Q: What does hybrid DFT (HSE06) give for a sheet of B2PN?
A: The ionization energy is 5.61 eV.